{"compound": "tetragonal Ca4CsP2As", "space_group": "P4/mmm", "method": "B3LYP", "calculated bandgap [eV]": 1.76}